Computed values

Ta2AlC (R3m) / DFT (r2SCAN) / volumetric mass density 11.66 g/cm^3 / average nearest-neighbor distance 2.341 Å / a-axis lattice constant 3.068 Å / c 21.01 Å / average nearest-neighbor distance at the 3-coordinate Ta site 2.177 Å; vs experiment: Ta2AlC (P63/mmc): density = 11.46 g/cm³
CaPdTe (I4₁md) / DFT (r2SCAN) / volumetric mass density 6.019 g/cm^3 / average nearest-neighbor distance 2.819 Å / a-axis lattice constant 4.305 Å / c 16.32 Å / average nearest-neighbor distance at the 12-coordinate Ca site 3.380 Å
Mg2GeSiAs4 (I-4) / DFT (r2SCAN) / volumetric mass density 3.880 g/cm^3 / average nearest-neighbor distance 2.433 Å / a-axis lattice constant 5.939 Å / c 10.90 Å / average nearest-neighbor distance at the 4-coordinate Ge site 2.439 Å
AgCa₂Cd (Fm3̄m) / DFT (r2SCAN) / volumetric mass density 4.719 g/cm^3 / average nearest-neighbor distance 3.250 Å / a-axis lattice constant 7.506 Å / average nearest-neighbor distance at the 8-coordinate Cd site 3.250 Å
In4Al2N5As (P3m1) / DFT (r2SCAN) / volumetric mass density 5.813 g/cm^3 / average nearest-neighbor distance 2.070 Å / a-axis lattice constant 3.532 Å / c 17.40 Å / average nearest-neighbor distance at the 4-coordinate As site 2.417 Å
InN (P6̄m2) / DFT (r2SCAN) / volumetric mass density 8.191 g/cm^3 / average nearest-neighbor distance 2.361 Å / a-axis lattice constant 3.216 Å / c 2.916 Å / average nearest-neighbor distance at the 6-coordinate In site 2.361 Å; vs experiment: InN (wurtzite, P63mc): density = 6810 kg/m³ (300 K)
CdPb₃SSe₂Te (Amm2) / DFT (r2SCAN) / volumetric mass density 7.289 g/cm^3 / average nearest-neighbor distance 2.814 Å / a-axis lattice constant 6.006 Å / cell parameter along the b axis 8.766 Å / c 9.101 Å / average nearest-neighbor distance at the 4-coordinate Pb site 2.987 Å
BiInTe₂ (C2/m) / DFT (PBEsol) / volumetric mass density 6.509 g/cm^3 / average nearest-neighbor distance 2.957 Å / a-axis lattice constant 18.63 Å / cell parameter along the b axis 4.328 Å / c 7.342 Å / lattice angle β of the conventional cell 93.66 °
BaMg (Cmcm) / DFT (PBEsol) / volumetric mass density 3.342 g/cm^3 / average nearest-neighbor distance 3.483 Å / a-axis lattice constant 4.100 Å / cell parameter along the b axis 13.84 Å / c 5.663 Å / average nearest-neighbor distance at the 2-coordinate Mg site 3.315 Å
rock-salt NY, uniaxially strained by -3% along [001] / hybrid DFT (HSE06) / volumetric mass density 5.976 g/cm^3 / average nearest-neighbor distance 2.368 Å / minimum first-shell distance around N 2.368 Å / maximum distance from N to its first-shell neighbors 2.457 Å / average lateral strain 0.680 %; vs experiment: unstrained NY (cubic, Fm-3m): density = 5.9 g/cm³ (theoretical density)
Rh2ZnSi2 (P4/mbm) / DFT (r2SCAN) / volumetric mass density 8.023 g/cm^3 / average nearest-neighbor distance 2.515 Å / a-axis lattice constant 7.011 Å / c 2.756 Å / average nearest-neighbor distance at the 14-coordinate Zn site 2.881 Å
Ca2OS (R-3m) / DFT (r2SCAN) / volumetric mass density 2.926 g/cm^3 / average nearest-neighbor distance 2.575 Å / a-axis lattice constant 3.701 Å / c 18.40 Å / average nearest-neighbor distance at the 6-coordinate Ca site 2.635 Å
GeSc₄Se₂Te (P2/m) / DFT (r2SCAN) / volumetric mass density 5.100 g/cm^3 / average nearest-neighbor distance 2.746 Å / a-axis lattice constant 6.820 Å / cell parameter along the b axis 3.936 Å / c 6.915 Å / lattice angle β of the conventional cell 109.3 °
MgO (Fm3̄m), (110)-plane biaxial strain: +2.4% / DFT (r2SCAN) / volumetric mass density 3.487 g/cm^3 / average nearest-neighbor distance 2.114 Å / minimum first-shell distance around Mg 2.114 Å / maximum distance from Mg to its first-shell neighbors 2.148 Å / out-of-plane strain ε_⊥ for the (110) orientation -0.830 %; vs experiment: unstrained MgO (periclase, Fm-3m): density = 3.6 g/cm³ (298 K)
B₄ScTi (Immm) / DFT (r2SCAN) / volumetric mass density 4.075 g/cm^3 / average nearest-neighbor distance 1.999 Å / a-axis lattice constant 3.078 Å / cell parameter along the b axis 5.337 Å / c 6.751 Å / average nearest-neighbor distance at the 12-coordinate Ti site 2.450 Å
Cs2PbZn2O4 (C2/m) / DFT (PBEsol) / volumetric mass density 6.694 g/cm^3 / average nearest-neighbor distance 2.257 Å / a-axis lattice constant 14.13 Å / cell parameter along the b axis 3.582 Å / c 6.921 Å / lattice angle β of the conventional cell 108.9 °
LaMg₃ (P6₃/mmc) / DFT (r2SCAN) / volumetric mass density 3.186 g/cm^3 / average nearest-neighbor distance 3.279 Å / a-axis lattice constant 6.966 Å / c 5.255 Å / average nearest-neighbor distance at the 6-coordinate Mg site 3.270 Å
Ag₅O₃Zr (P31m) / DFT (PBEsol) / volumetric mass density 8.470 g/cm^3 / average nearest-neighbor distance 2.226 Å / a-axis lattice constant 5.321 Å / c 5.426 Å / average nearest-neighbor distance at the 3-coordinate Ag site 2.465 Å
Cs3Ga3Sb2AsH3 (R3) / hybrid DFT (HSE06) / volumetric mass density 4.722 g/cm^3 / average nearest-neighbor distance 2.178 Å / a-axis lattice constant 7.515 Å / c 20.05 Å / average distance between Sb and its 3 nearest neighbours 2.712 Å / average distance between As and its 3 nearest neighbours 2.508 Å
C₂NbTa₂V (Pm) / DFT (r2SCAN) / volumetric mass density 11.11 g/cm^3 / average nearest-neighbor distance 2.121 Å / a-axis lattice constant 4.866 Å / cell parameter along the b axis 3.073 Å / c 5.295 Å / lattice angle β of the conventional cell 90.56 °
Al2BiSbO8 (Cmmm) / DFT (r2SCAN) / volumetric mass density 6.652 g/cm^3 / average nearest-neighbor distance 1.934 Å / a-axis lattice constant 6.376 Å / cell parameter along the b axis 6.483 Å / c 6.193 Å / average nearest-neighbor distance at the 6-coordinate Al site 1.930 Å
LiSe₃V (Cm) / DFT (r2SCAN) / volumetric mass density 3.797 g/cm^3 / average nearest-neighbor distance 2.311 Å / a-axis lattice constant 12.88 Å / cell parameter along the b axis 3.891 Å / c 5.738 Å / lattice angle β of the conventional cell 116.3 °
InLiS₂ (P4̄m2) / DFT (r2SCAN) / volumetric mass density 3.402 g/cm^3 / average nearest-neighbor distance 2.439 Å / a-axis lattice constant 3.968 Å / c 5.764 Å / average nearest-neighbor distance at the 4-coordinate Li site 2.426 Å; vs experiment: InLiS2 (Pna21): density = 3.52 g/cm³ (single crystal, as-grown, yellowish)
ZrRh2Pd (P4/mmm) / DFT (r2SCAN) / volumetric mass density 10.86 g/cm^3 / average nearest-neighbor distance 2.780 Å / a-axis lattice constant 3.993 Å / c 3.868 Å / average nearest-neighbor distance at the 12-coordinate Zr site 2.794 Å